Simulation summary

- orthorhombic MoNiO₄ (space group Cmcm): r2SCAN+U elastic constant (C44) 56.6 GPa, elastic constant (C55) 43.7 GPa, elastic constant (C66) 43.1 GPa
- monoclinic BiYI₆ (space group C2): r2SCAN+rVV10 elastic constant (C44) 5.2 GPa, elastic constant (C55) 5.0 GPa, elastic constant (C66) 7.8 GPa, elastic constant (C15) 0.4 GPa, elastic constant (C25) -0.6 GPa, elastic constant (C35) -0.3 GPa
- orthorhombic TaCu₃Te₂S₂ (space group Cmm2): r²SCAN elastic constant (C44) 20.9 GPa, elastic constant (C55) 19.3 GPa, elastic constant (C66) 29.1 GPa
- ThSe2Cl2 (space group C2/m): r2SCAN+rVV10 elastic constant (C11) 42.7 GPa, elastic constant (C12) 26.3 GPa, elastic constant (C13) 8.9 GPa, elastic constant (C22) 55.4 GPa, elastic constant (C23) 9.8 GPa, elastic constant (C33) 23.3 GPa
- CaAg2CuF6 (space group P21/c): r²SCAN elastic constant (C46) 2.8 GPa
- orthorhombic Al₄ZnHf (space group Cmmm): r²SCAN elastic constant (C44) 56.1 GPa, elastic constant (C55) 91.2 GPa, elastic constant (C66) 49.2 GPa
- monoclinic MoTi₅N₆ (space group C2/m): r²SCAN elastic constant (C11) 538 GPa, elastic constant (C12) 187 GPa, elastic constant (C13) 201 GPa, elastic constant (C22) 517 GPa, elastic constant (C23) 211 GPa, elastic constant (C33) 509 GPa
- triclinic ZrCl₂ (space group P-1): r2SCAN+rVV10 elastic constant (C11) 70.6 GPa, elastic constant (C12) 14.9 GPa, elastic constant (C13) 16.5 GPa, elastic constant (C22) 77.6 GPa, elastic constant (C23) 13.4 GPa, elastic constant (C33) 66.9 GPa
- tetragonal GaCrIr₂ (space group I4/mmm): r²SCAN elastic constant (C11) 397 GPa, elastic constant (C12) 161 GPa, elastic constant (C13) 206 GPa, elastic constant (C33) 341 GPa, elastic constant (C44) 155 GPa, elastic constant (C66) 165 GPa
- tetragonal Au₄MnSc (space group P4/mmm): r²SCAN elastic constant (C11) 150 GPa, elastic constant (C12) 120 GPa, elastic constant (C13) 108 GPa, elastic constant (C33) 199 GPa, elastic constant (C44) 47.4 GPa, elastic constant (C66) 85.1 GPa
- Cu2Ag2Zn3 (space group C2/m): r²SCAN elastic constant (C11) 168 GPa, elastic constant (C12) 104 GPa, elastic constant (C13) 81.3 GPa, elastic constant (C22) 138 GPa, elastic constant (C23) 117 GPa, elastic constant (C33) 153 GPa
- rhombohedral Zr₆CBi (space group R-3): r²SCAN elastic constant (C15) -5.8 GPa
- triclinic C₆H₆As₂Cl₄N₂ (space group P-1): r2SCAN+rVV10 elastic constant (C11) 13.0 GPa, elastic constant (C12) 5.9 GPa, elastic constant (C13) 7.7 GPa, elastic constant (C22) 26.5 GPa, elastic constant (C23) 7.9 GPa, elastic constant (C33) 20.1 GPa
- tetragonal PtRh₂Cr (space group P4/mmm): r²SCAN elastic constant (C11) 368 GPa, elastic constant (C12) 162 GPa, elastic constant (C13) 168 GPa, elastic constant (C33) 361 GPa, elastic constant (C44) 172 GPa, elastic constant (C66) 163 GPa
- half-Heusler PbAuEr: r²SCAN elastic constant (C11) 128 GPa, elastic constant (C12) 62.0 GPa, elastic constant (C44) 46.4 GPa
- orthorhombic AlPtTm (space group Pnma): r²SCAN elastic constant (C44) 73.8 GPa, elastic constant (C55) 21.9 GPa, elastic constant (C66) 43.1 GPa
- monoclinic Y₆As₂PTe₃ (space group C2/m): r2SCAN+rVV10 elastic constant (C46) -9.6 GPa
- triclinic C₁₈H₁₈N₈NiO₂ (space group P-1): r2SCAN+rVV10 elastic constant (C44) 8.2 GPa, elastic constant (C55) 13.3 GPa, elastic constant (C66) 8.5 GPa, elastic constant (C14) -6.1 GPa, elastic constant (C15) 7.8 GPa, elastic constant (C16) -1.0 GPa
- triclinic La(H₂PO₂)₃·H₂O (space group P-1): r2SCAN+rVV10 elastic constant (C44) 7.7 GPa, elastic constant (C55) 5.2 GPa, elastic constant (C66) 9.4 GPa, elastic constant (C14) 0.3 GPa, elastic constant (C15) -2.1 GPa, elastic constant (C16) -0.5 GPa
- orthorhombic C₄H₄AgN₃O₂ (space group Pca2₁): r2SCAN+rVV10 elastic constant (C44) 6.1 GPa, elastic constant (C55) 12.1 GPa, elastic constant (C66) 3.4 GPa
- triclinic Hg₂CdO₆Se (space group P-1): r²SCAN elastic constant (C45) 1.6 GPa, elastic constant (C46) -3.4 GPa, elastic constant (C56) -1.6 GPa
- triclinic C₁₆H₁₆N₂O₄ (space group P-1): r2SCAN+rVV10 elastic constant (C11) 17.1 GPa, elastic constant (C12) 14.4 GPa, elastic constant (C13) 10.4 GPa, elastic constant (C22) 24.3 GPa, elastic constant (C23) 8.6 GPa, elastic constant (C33) 45.3 GPa
- rhombohedral RhY₃O₆ (space group R-3): r²SCAN elastic constant (C11) 268 GPa, elastic constant (C12) 122 GPa, elastic constant (C13) 133 GPa, elastic constant (C33) 148 GPa, elastic constant (C44) 58.0 GPa, elastic constant (C14) 1.0 GPa
- monoclinic Au₂Ag₃Sr₂ (space group C2/m): r²SCAN elastic constant (C46) -2.6 GPa